{"formula": "alpha-Fe2O3", "xc": "a search for hops corrected in HSE06 (with a learned potential, which alone relaxed some or all structures)", "remark": "here with no correction for the supercell's size", "lowest barrier to long-range interstitial Cu migration with the HSE06 hybrid functional [eV]": 1.544}
{"formula": "beta-Al2TiO5", "sg": "Cmcm", "case": "ion: Cu, by: interstitial, directions: 1", "xc": "a search for hops corrected in HSE06 (with a learned potential, which alone relaxed some or all structures)", "lowest barrier to long-range interstitial Cu migration with the HSE06 hybrid functional [eV]": 1.114}